When the reaction Rh(acac)(cod)* + H* → Rh(cod)* + Hacac* on Rh(111) precovered with 5.1 H per nm² (1.57 nm² cell, Hacac: acetylacetone (enol), acac: acetylacetonate, cod: 1,5-cyclooctadiene) is calculated with harmonic transition-state theory on RPBE//rev-vdW-DF2 (remark: a lower path, on which other bonds change too, may exist; may be too fast, as any rise to the separated fragments isn't counted), the 200 °C forward rate constant per site at unit coverages, log10(k/s⁻¹) is 3.1, the 300 °C forward rate constant per site at unit coverages, log10(k/s⁻¹) is 5.2 and the 400 °C forward rate constant per site at unit coverages, log10(k/s⁻¹) is 6.6.
We ran harmonic transition-state theory on RPBE//rev-vdW-DF2 on the reaction Ir(hfac)(CO)2* → Ir(CO)2* + hfac* on Ir(111) precovered with 7.4 Si per nm² (1.61 nm² cell, hfac: hexafluoroacetylacetonate) (remark: the surface itself rearranges; only an estimate, as no saddle converged; may be too fast, as any rise to the separated fragments isn't counted) and found that its log10 of the forward rate coefficient in s⁻¹ at 200 °C is -4.8, its log10 of the forward rate coefficient in s⁻¹ at 300 °C is -1.7 and its log10 of the forward rate coefficient in s⁻¹ at 400 °C is 0.4.